DFT results

| Compound | Space group | Functional | Average electron effective mass [m_e] |
|---|---|---|---|
| NaBiO2 | C2/c | r²SCAN | 0.42 |
| strontium germanate | Pm-3m | r²SCAN | 0.19 |
| Cs2TaOI5 | I4mm | r2SCAN+rVV10 | 1.04 |
| Mg3Sn2P4Te | P1 | r²SCAN | 0.22 |